First-principles data

LiSiNO (space group Pca21) / PBE+D3(BJ) / E_form -1.97 eV/atom